First-principles data

compound & symmetry & method & result \\
\hline
double perovskite La₂LiSbO₆ & - & r2SCAN & ion-clamped dielectric constant 4.14; lowest zone-center optical phonon frequency 75 cm⁻¹; max. Gamma-point phonon frequency (incl. LO/TO splitting) 668 cm⁻¹; mean polar phonon frequency 167 cm⁻¹ \\
La₂NSeF & P3m1, trigonal & r2SCAN & ion-clamped dielectric constant 5.79; lowest zone-center optical phonon frequency 89 cm⁻¹; max. Gamma-point phonon frequency (incl. LO/TO splitting) 592 cm⁻¹ \\
Na2LiI3 & Cmc21 & r2SCAN & ion-clamped dielectric constant 2.84 \\
Bi₃LaO₄Cl₄ & Amm2, orthorhombic & HSE06 & ion-clamped dielectric constant 4.74; lowest zone-center optical phonon frequency 53 cm⁻¹; max. Gamma-point phonon frequency (incl. LO/TO splitting) 555 cm⁻¹ \\
zircon-type yttrium vanadate & - & r2SCAN & ion-clamped dielectric constant 3.96; frequency of the lowest-lying optical mode 92 cm⁻¹; max. Gamma-point phonon frequency (incl. LO/TO splitting) 968 cm⁻¹; wavenumber span over which the real part of the dielectric function ε_1 is negative, within 770 to 1250 cm⁻¹ 119 cm⁻¹ \\
HfZrO₄ (hafnium zirconate) & Pc, monoclinic & r2SCAN & ion-clamped dielectric constant 4.87; lowest zone-center optical phonon frequency 124 cm⁻¹; max. Gamma-point phonon frequency (incl. LO/TO splitting) 790 cm⁻¹; mean polar phonon frequency 230 cm⁻¹; ε_ionic 18.8 \\
TaPmO₄ & P2₁/c, monoclinic & r2SCAN & ion-clamped dielectric constant 4.65; lowest zone-center optical phonon frequency 52 cm⁻¹; max. Gamma-point phonon frequency (incl. LO/TO splitting) 863 cm⁻¹; mean polar phonon frequency 139 cm⁻¹ \\
KClF & I4/mmm, tetragonal & HSE06 & ion-clamped dielectric constant 2.26; lowest zone-center optical phonon frequency 66 cm⁻¹; max. Gamma-point phonon frequency (incl. LO/TO splitting) 496 cm⁻¹ \\
Ni₃Na₂S₄ & R3̄m, rhombohedral & r2SCAN & ion-clamped dielectric constant 7.12; frequency of the lowest-lying optical mode 64 cm⁻¹; max. Gamma-point phonon frequency (incl. LO/TO splitting) 388 cm⁻¹; in-phase vibration frequency of Na and its periodic replicas 97 cm⁻¹ \\
LaSCl (lanthanum sulfochloride) & P4/nmm, tetragonal & r2SCAN & ion-clamped dielectric constant 4.74 \\
AgNa₂Sb & Cmcm, orthorhombic & r2SCAN & ion-clamped dielectric constant 10.38 \\
antiperovskite Mg3AsN & Pm-3m & r2SCAN & ion-clamped dielectric constant 8.62; frequency of the lowest-lying optical mode 140 cm⁻¹; max. Gamma-point phonon frequency (incl. LO/TO splitting) 626 cm⁻¹ \\
NaTe2O6 & C2/m & PBEsol & ion-clamped dielectric constant 7.72; lowest zone-center optical phonon frequency 48 cm⁻¹; max. Gamma-point phonon frequency (incl. LO/TO splitting) 706 cm⁻¹; in-phase vibration frequency of Na and its periodic replicas 128 cm⁻¹ \\
CsBO₂ (caesium metaborate) & Cmc2₁, orthorhombic & r2SCAN & ion-clamped dielectric constant 2.54; lowest zone-center optical phonon frequency 42 cm⁻¹; max. Gamma-point phonon frequency (incl. LO/TO splitting) 1534 cm⁻¹ \\
NaNbBr3Cl5 & P1 & r2SCAN & ion-clamped dielectric constant 4.04 \\
SrB₂O₄ (strontium metaborate) & R3̄, rhombohedral & r2SCAN & ion-clamped dielectric constant 2.48 \\